compound, case, theory, remark, "Zr 3d5/2 core ionization energy (relative to the vacuum level of the surface with no adsorbate, calibrated using one experimental peak) [eV]"
"hydroxylated monoclinic ZrO2(-111), with 4.5 bridging OH per nm²", "surface Zr atom (bonded to 6 O, and to Cl of the adsorbate; 1.6 Å below the adsorbate-free surface's top heavy atom; one of 2 alike) beside reacted SiHCl3 (split into Cl2HSi (on O and Zr) and Cl (on Zr)), coverage 0.75 per nm²", PBEsol ΔSCF on r2SCAN+rVV10 geometries, "its lab check passed, but had no case like this; its calibration, in a metal, may not carry over; other products may be lower; less sure for a transition metal in a compound", 185.93
"dried amorphous SiO2, with strained, exposed Si and 1.4 free OH per nm²", "Zr atom (in Cl3Zr; bonded to 3 Cl, and to O of the surface) of reacted ZrCl4 (split into Cl3Zr (on O) and Cl (on Si)), coverage 0.69 per nm²", HSE06 ΔSCF on r2SCAN+rVV10 geometries, "its lab check passed, but had no case like this; one small patch, and a learned potential made the glass; the surface is metastable, as it has a lower form; its calibration, in a metal, may not carry over; other products may be lower; less sure for a transition metal in a compound", 188.53
hydroxylated α-Al2O3(0001) surface with 15.3 bridging OH groups per nm², "Zr atom (bonded to 4 N, and to O of the surface) of intact adsorbed Zr(NEtMe)4, adsorbed at a surface density of 0.73 × 10¹⁴ per cm²", PBEsol ΔSCF on r2SCAN+rVV10 geometries, "its lab check passed, but had no case like this; its calibration, in a metal, may not carry over; less sure for a transition metal in a compound", 184.49